unsupported 6-cation-layer ZrO2 (001) slab cleaved from the antipolar Pbca phase, Miller indices based on a 10.1 × 5.3 × 5.1 Å unit cell, unpassivated, 2 Al_Zr + 1 V_O per 53 Å² cell, Al in the surface cation layer; r2SCAN on r2SCAN+rVV10 geometries (remark: the same calculation in r2SCAN+rVV10 missed its lab check; the doped film is only metastable with the dopants in the middle; includes a rearrangement of a face with the dopants in the middle); segregation energy relative to the film center (negative = favorable) -0.977 eV per Al
lone Zr adatom at a square-microfaceted A step on Ag(111); transition-state theory on RPBE with r2SCAN+rVV10's prefactor (remark: the same calculation in r2SCAN+rVV10 missed its lab check on barriers; the adatom is metastable, as it's lower once it enters or rearranges the surface; functionals disagree on its spin; only a scale, as the barrier is under 3 kT); terrace hopping rate per path at 25 °C 2.7e+11 s⁻¹; terrace hopping rate per path at 100 °C 3.9e+11 s⁻¹; terrace hopping rate per path at 250 °C 5.7e+11 s⁻¹; terrace hopping rate per path at 400 °C 7.1e+11 s⁻¹
tetragonal VAl3 (space group I4/mmm), N–vacancy defect pair (N_i–v_V), D0_22 structure; PBEsol (remark: not checked against measurements); E_f − E_f,min for N sites, Al-rich limit bounded by zero native defect formation energy 0.00 eV; E_f − E_f,min for N sites, V-rich limit bounded by zero native defect formation energy 1.69 eV; formation energy relative to the most stable N site, at the midpoint of the chemical potential range 0.56 eV
O-precovered Ru(0001) (0.25 ML, hcp sites, 2×2), O atom (bonded to C and Hf, and to Ru of the surface; one of 2 alike) of intact adsorbed Hf(OtBu)4, adsorption density 0.57 nm⁻²; RPBE ΔSCF on r2SCAN+rVV10 geometries (remark: its lab check passed, but had no case like this; a bond of the surface opens); O 1s binding energy (referenced to the Fermi level, calibrated to one measured line) 530.29 eV
amorphous In-Ga-Zn-O (In:Ga:Zn = 1:1:2), Ga atom (bonded to 4 O; 3.75 Å from the defect) at an O vacancy with one H 3.1 Å away (charge -1; as H on metal; the missing O was bonded to 2 Ga and 1 Zn; the metals nearest to the vacant site are In at 1.8 Å, Zn at 2.1 Å, Ga at 2.7 Å, In at 3.0 Å and Ga at 3.1 Å); LAK on r2SCAN geometries (remark: such values missed their lab check; a learned potential made the glass; it may ionize in a larger cell; metals trap two of the electrons, and in HSE06 such forms are almost never as stable as charge +1; the sign means little, as η is near 1); ⁷¹Ga NMR quadrupolar coupling parameter C_Q 16.6 MHz
cubic Al2Au (space group Fm-3m), vacancy-assisted Ag migration, substitutional on the Al site, paired with V_Al; optB86b-vdW on r2SCAN geometries (remark: the same calculation in r2SCAN missed its lab check); activation energy of diffusion at a fixed vacancy concentration 0.82 eV
a-GaZnO (Ga:Zn = 1:5), Zn atom (bonded to 4 O at 1.92 to 2.02 Å) (the higher in coupling of 2 such), quenched, defect-free, sample ID 5; r2SCAN (remark: such values missed their lab check; a learned potential made the glass; the sign means little, as η is near 1); electric quadrupole interaction constant C_Q(⁶⁷Zn) 11.6 MHz; electric-field-gradient (EFG) asymmetry η 0.92
amorphous In-Ga oxide (In:Ga = 2:1), O atom (bonded to 1 In and 2 Ga; to 2 In and 2 Ga without the defect; 2.50 Å from the defect) at an O vacancy holding one H (charge -1; as H on metal; the missing O was bonded to 2 In and 1 Ga; nearest metals Ga at 1.5 Å, In at 2.0 Å, In at 2.6 Å, In at 3.2 Å and Ga at 3.2 Å); r2SCAN (remark: not checked against measurements; a learned potential made the glass; it may ionize in a larger cell; metals trap two of the electrons, and in HSE06 such forms are almost never as stable as charge +1; without the cell's charged background, about 0.2 eV higher per unit of positive charge; with the core hole its sign may differ); O 1s binding energy shift in the initial-state approximation, relative to the O mean in the pristine film -0.32 eV; initial-state oxygen 1s core-electron binding energy minus that of the same atom without the defect -0.30 eV
Ga solute at the Σ3 (112)[1-10] STGB in fcc Al, area per solute atom of 0.78 nm²; RPBE (remark: the same calculation in r2SCAN missed its lab check); E_seg at the most favorable segregation site, relative to a substitutional site in bulk Al (negative if bound) -0.13 eV
V_Ga close to the coherent Al0.25Ga0.75N/GaN(0001) heterointerface, Al0.25Ga0.75N strained to GaN, depth 1.6 Å in Al0.25Ga0.75N from interface 1, GaN Ga-face (0001) contacting Al0.25Ga0.75N, bonded to 4 N; TASK (remark: one site in one model; the defect moves or rebonds away from this site; the same calculation in HSE06 missed its lab check); U_eff = E(q+1) + E(q−1) − 2E(q) at q = +3 1.03 eV
AlN, Ga–Hf defect pair (Ga_Al–Hf_Al), ground-state configuration in each charge state; HSE06 (remark: not checked against measurements); E(+/0) - E_VBM 4.93 eV; pressure coefficient of the energy separation from the VBM up to the (+1/0) level 10 meV/GPa; pressure coefficient of E_C − ε(+1/0) 33 meV/GPa
reaction Ti(CH3)2Cp2* → Ti(CH3)2(Cp)* + (Cp)* on Si-terminated C54-TiSi2(111) precovered with 8.8 Si per nm², surface cell area 1.82 nm²; rev-vdW-DF2 (remark: the search may have missed a lower arrangement of the layer); length of the breaking Ti-C bond in the transition state 2.49 Å; absolute value of the transition-state imaginary frequency, frozen slab 49 cm-1; q_ads(TS), net Bader charge -0.02 e; ZPVE correction to the forward barrier height -0.09 eV
amorphous SiO2 with 4.1 OH per nm², reaction O-H* + O-Mn(iPr-amd)* → (O)2Mn* + HiPr-amd (later ligand exchange; following O-H* + Mn(iPr-amd)2 → O-Mn(iPr-amd)* + HiPr-amd; the grafted Mn is bonded to one O and one OH of the surface; iPr-amd = N,N'-diisopropylacetamidinato), 1.45 nm² cell; r2SCAN+rVV10 (remark: a second program differs on some of this step's energies; one patch of a glass that a learned potential made); ΔZPE of reaction (to separated products) 0.03 eV
W (space group Pm-3n), Cd on W's site, the lowest of the inequivalent sites; optB86b-vdW on r2SCAN geometries (remark: not checked against measurements); heat of solution of Cd from bulk cadmium 2.24 eV
amorphous In-Ga-Zn oxide (In:Ga:Zn = 1:3:6), Zn atom (bonded to 4 O; 3.90 Å from the defect) at an O vacancy with one H 2.9 Å away (charge -1; as H on metal; the missing O was bonded to 1 Ga and 3 Zn; the metals nearest to the vacant site are Zn at 1.7 Å, Ga at 1.7 Å, Zn at 1.7 Å, Zn at 2.6 Å and Zn at 2.9 Å); HSE06 on r2SCAN geometries (remark: such values missed their lab check; a learned potential made the glass; metals trap two of the electrons, and in HSE06 such forms are almost never as stable as charge +1; the sign means little, as η is near 1); electric quadrupole interaction constant C_Q(⁶⁷Zn) 18.1 MHz
rutile TiO2, Ir replacing Ti (Ir_Ti), charge +3, spin 1, about D2h symmetry, nucleus: O with 3 Ti at 1.93 to 2.01 Å, 3.5 Å from the atom with the most spin, mean of 4 alike; DD-PBE0 on HSE06 geometries (remark: the ground state is unsure; the sign means little, as η is near 1); quadrupolar coupling constant χ of oxygen-17 -1.29 MHz
perfect crystal of fluorite NiSi2, pure uniaxial strain normal to (113) at 0 K, in the smallest cell, which cannot slip; r2SCAN; σ̄_lat at peak normal stress, tension positive 13.4 GPa
a-GaZnO (Ga:Zn = 2:1), O atom (bonded to 2 Ga and 1 Zn; 3.57 Å from the defect) at interstitial H (charge +1; as a hydroxyl; nearest metals Zn at 2.4 Å, Zn at 2.5 Å, Ga at 2.6 Å, Zn at 2.7 Å and Ga at 3.0 Å); HSE06 on r2SCAN geometries (remark: such values missed their lab check; a learned potential made the glass; includes a lasting rearrangement of the glass; the sign means little, as η is near 1); nuclear quadrupole coupling constant C_Q of ¹⁷O -5.45 MHz
amorphous In-Ga-Zn-O (In:Ga:Zn = 2:1:3), O atom (bonded to 1 In and 3 Zn; 3.48 Å from the defect) at an O vacancy with one H 2.6 Å away (charge -1; as H on metal; the missing O was bonded to 3 In and 1 Zn; the metals nearest to the vacant site are In at 1.8 Å, Zn at 2.3 Å, In at 2.3 Å, In at 2.6 Å and Zn at 2.8 Å); LAK on r2SCAN geometries (remark: such values missed their lab check; a learned potential made the glass; it may ionize in a larger cell; metals trap two of the electrons, and in HSE06 such forms are almost never as stable as charge +1); nuclear quadrupole coupling constant C_Q of ¹⁷O -2.36 MHz
transfer of a N(CH3)2 ligand from adsorbed Al(N(CH3)2)2(Cp) to the Al-terminated Ni2Al3(10-11) surface, leaving Al(N(CH3)2)(Cp)*; RPBE//rev-vdW-DF2 (remark: an adsorbate's ring lies on the surface, and has nearly left its metal); intrinsic activation energy of the surface step, from the adsorbed reactant 0.86 eV
chlorinated monoclinic HfO2(-111), with 9.2 Cl per nm², reaction Hf(OH)* + 3 Cl* → Hf vacancy + HfCl3(OH)(g) at a top Hf atom (originally bonded to 4 O and 3 Cl), 1.31 nm² cell; r2SCAN+rVV10 (remark: not checked against measurements; a state may be metastable; includes the strain of a crowded layer; may include a rearrangement of the surface); E_des of the etch product 2.83 eV
lone rhenium atom on a free-standing one-layer 1H-WSe2 membrane with a top-side Se vacancy dimer; r2SCAN+rVV10 (remark: not checked against measurements; assumes that the spin changes freely; leaving the opening costs more); penetration barrier from above, relative to the landing site 1.62 eV; bottom-to-top penetration barrier (E_b) from the as-landed adsorbed state 1.14 eV
single manganese adatom on platinum (111) subjected to 1.5% in-plane biaxial compression; PBEsol (remark: the same calculation in r2SCAN+rVV10 missed its lab check on metal adatoms); adatom adsorption energy E_ads (gas-phase atom as zero, negative if bound) -4.309 eV
gaseous SbMe, name: methylantimony; binary-encounter-Bethe (BEB) theory on G0W0 levels//ωB97X-D3(BJ) (remark: not checked against measurements); incident electron energy at maximum ionization cross section 54 eV
amorphous TiSi2O6, reaction Si-O + H2O → Si-OH + H-O of one molecule with one Si-O bond, at one 1.64 Å bond picked for a low product, with the attacked Si bonded to 4 O, and the leaving O to 1 Si and 1 Ti at an angle of 140° to the bond; r2SCAN+rVV10 (remark: barely checked against measurements; a learned potential made the glass; other bonds change too; probably about 0.2 eV too low, to judge by coupled cluster on molecules; the search is unsure in glasses with a metal; includes the molecule's move from another atom, where it may react more easily); activation energy relative to the molecule's lowest-energy state next to the bond 1.16 eV
amorphous In-Ga-Zn-O (In:Ga:Zn = 1:2:1), O atom (bonded to 1 In and 2 Ga at 1.86 to 2.25 Å), quenched, defect-free, sample ID 7; HSE06 on r2SCAN geometries (remark: such values missed their lab check; a learned potential made the glass); nuclear quadrupole coupling constant C_Q of ¹⁷O 5.88 MHz
gaseous Si(OMe)2(OEt), name: ethoxodimethoxosilicon; binary-encounter-Bethe (BEB) theory on G0W0 levels//ωB97X-D3(BJ) (remark: not checked against measurements); electron collisional ionisation rate coefficient in a Maxwellian plasma with kT_e = 2 eV 4.6e-16 m³/s; electron collisional ionisation rate coefficient in a Maxwellian plasma with kT_e = 3 eV 3.6e-15 m³/s; electron collisional ionisation rate coefficient in a Maxwellian plasma with kT_e = 5 eV 2.4e-14 m³/s; electron collisional ionisation rate coefficient in a Maxwellian plasma with kT_e = 10 eV 1.3e-13 m³/s
OH-terminated amorphous InGaZnO4 (6.9 OH nm⁻²), band of the O-H stretch of hydrogen-bonded OH bonded to Ga and In (the higher in wavenumber of 2 such; one mode per cell) at the reacting site before the step O-H* + O-WF5* → (O)2WF4* + HF (earlier: WF6 binds at O-H and loses F as HF), cell area 1.2 nm²; rev-vdW-DF2 (remark: one small patch, and a learned potential made the glass); average length of the stretching bonds 0.983 Å
GaN, Fe–F defect pair (Fe_Ga–F_i), total magnetic moment 4 μB for q = 0 and 5 μB for q = -1; HSE06 + one-dimensional multiphonon theory (remark: the same atoms are lower as another defect; other routes probably dominate; such values missed their lab check badly, and real capture can be far faster); σ_n(T = 300 K) for direct multiphonon capture of an electron at a defect of charge 0 1.4e-21 cm²; σ_n(T = 150 K) for direct multiphonon capture of an electron at a defect of charge 0 4.6e-22 cm²; σ_n(T = 450 K) for direct multiphonon capture of an electron at a defect of charge 0 7.1e-21 cm²; C_n (300 K, direct multiphonon capture, defect charge q = 0 before capture) 3.6e-14 cm³/s; activation energy of the electron capture cross-section near 300 K, charge state 0 0.08 eV
Au monomer on Ta(100); r2SCAN+rVV10; nearest Ta neighbor distance in the transition-state geometry of the most favorable hop 2.67 Å; h_TS of the easiest hop (zero at the clean surface's outermost atom) 2.22 Å; Bader charge at the saddle point of the lowest-barrier hop -0.75 e; magnitude of the adatom's Hirshfeld magnetic moment (spin only) at the easiest hop's transition state 0.00 μ_B
interstitial H in amorphous Ga-Sn oxide (Ga:Sn = 1:1); HISS (remark: a learned potential made the glass; not checked against measurements; some of its traps are shallow in r2SCAN, and may ionise in a larger cell); SD over sites of E(OH beside 2 trapped e⁻) − E(hydride) at q = -1 0.50 eV
MgO, Ga replacing Mg (Ga_Mg), charge 0, spin 1/2, about Oh symmetry, nucleus: O with 6 Mg at 2.10 to 2.11 Å, 3.64 Å from the atom with the most spin, mean of 8 alike; HSE06 (remark: this charge is never the stable one); principal component of A(¹⁷O) with the smallest absolute value -4.64 MHz; ¹⁷O A-tensor eigenvalue of intermediate magnitude -4.64 MHz; largest-magnitude principal value of the ¹⁷O hyperfine tensor -5.30 MHz; core-polarisation term of the isotropic ¹⁷O HFCC -0.10 MHz